Computed values

## CuCoSnSe4 (Imma), (001) plane strained biaxially by +3%
PET-OMAD-S (machine-learned potential) results
energy relative to the unstrained structure: 11.45 meV per atom
mean in-plane stress σ_∥ (positive = tensile): 2.882 GPa

## Co5AgCu (I4mm)
DFT-r2SCAN results
density of states N(E) averaged over approximately E_F ± 0.2 eV: 0.763 states/eV per atom
near-E_F spin polarization: -65.23 %
largest local spin magnetic moment μ_spin: 2.018 Bohr magnetons

## Sn4TiS4Se6 (P3m1)
DFT (LDA) results
remark: doubtful: it includes the strain energy of another functional's geometry
ΔE_f: -0.5 eV/atom

## TaCr2C (Cmmm)
DFT-r2SCAN results
lowest ω_opt(Γ) (< 0 if imaginary): 132.7 cm-1